Simulation summary

Calculations on the (11-20) face of KTiPBr (space group R3m, #160) (5.7 Å thick film) with LDA (remark: doubtful: it includes the strain energy of another functional's geometry) yield a specific surface energy of 0.41 J/m2.
With PBEsol, we obtain for the (11-20) face of In₂GaSb₃ (space group P3m1, #156) (9.0 Å thick film) a calculated energy band gap of 0.63 eV.
Calculations on the (110) face of rock-salt ScS (5.5 Å thick film) with r²SCAN yield a specific surface energy of 1.10 J/m2.
Calculations on the (110) face of chalcopyrite AgGaS₂ (6.0 Å thick film) with PBEsol yield an EA of 4.22 eV.
With PBEsol, we obtain for a neutral Sn-on-Cd antisite in CdSnO3 (space group R32) (30-atom cell) an average outward breathing displacement of the defect's nearest neighbours of -0.135 Å and a maximum host-atom displacement of 0.251 Å.
Calculations on the (010) face of InGaAlAs₃ (space group Imm2, #44) (10.4 Å thick film) with LDA yield an IP of 5.11 eV.
Calculations on AlGa₃PAs₂Sb (space group Cm, #8) with PBEsol yield a compression modulus of 68 GPa.
Calculations on the (100) face of RhO₂ (space group P4₂/mnm, #136) (11.2 Å thick film) with PBEsol yield a calculated energy band gap of 0.00 eV.
With SCC-DFTB (tight binding), we obtain for a neutral monovacancy (site 2 of 2) in Si (space group Cmcm, #63) (+1% biaxial (11-20) strain, 32-atom supercell, elemental reference states) a defect formation enthalpy ΔHf of 4.18 eV.
Calculations on a neutral vanadium-site vacancy in Ta₂V₃Mn (space group R-3m, #166) (periodic cell with 24 atoms) with PBEsol yield a maximum host-atom displacement of 0.132 Å.
Calculations on zinc-blende AlAs with PBEsol+D3 yield a calculated minimum direct energy gap of 2.041 eV. Experiment gives it a smallest direct gap of 3.01 eV (300 K).
With HSE06@PBE, we obtain for the (11-20) face of Ca₃S₂Se (space group P-6m2, #187) (4.0 Å thick film) a calculated energy band gap of 3.74 eV.
With PBE, we obtain for a neutral Si-site vacancy (6-fold site) in Ge₃Si₃N₈ (space group Imm2, #44) (28-atom host supercell, chemical potentials taken from the elemental phases) a defect formation enthalpy ΔHf of 8.24 eV.
With PET-OMat-S (machine-learned potential), we obtain for ScInN2 (space group R-3m) a compression modulus of 178 GPa.
Calculations on the (100) face of HfTiO₄ (space group C2, #5) (9.7 Å thick film) with PBE yield an EA of 4.51 eV.
With PBE, we obtain for CaSr₃ (space group Pm-3m, #221) a heat of formation of 0.01 eV atom⁻¹.
Calculations on neutral O in an interstitial position in SnPtS₂Se₂ (space group P3m1, #156) (periodic cell with 24 atoms) with HSE06 yield a calculated largest Eg near the Fermi energy of 1.078 eV and a calculated E_LUMO − E_HOMO of 1.078 eV.
With PET-OMat-S (machine-learned potential), we obtain for Cu substituting for Ag in NaAg2 (space group P6/mmm) (1 in 18) a substitution energy of 0.51 eV.
With PBE, we obtain for neutral Ge on the Ir site in IrPd₂NiGe₂ (space group P-4m2, #115) (periodic cell with 24 atoms) an average outward breathing displacement of the defect's nearest neighbours of 0.046 Å and a maximum host-atom displacement of 0.235 Å.
With LDA, we obtain for V₄ON₃ (space group Pm-3m, #221) a calculated energy band gap of 0.00 eV.
Calculations on TiNbW₂Al₁₂ (space group I4/mmm, #139) with r²SCAN yield an atomic volume of 15.2 Å^3/atom.
Calculations on neutral Ti on the S site (next to 3 Ti) in TiPtS₄ (space group P-3m1, #164) (24-atom host supercell, chemical potentials taken from the elemental phases) with PBE+D3(BJ) yield a defect formation enthalpy ΔHf of 3.11 eV.
With PBEsol, we obtain for a (111) film of Fe3Pt (about 11 Å thick, with Mn for the outermost Fe) a work function of 4.81 eV.
Calculations on Co2Cu (space group I4/mmm) with MEAM (force field) yield a lowest zone-centre optic mode frequency (negative when imaginary) of 160.1 cm^-1.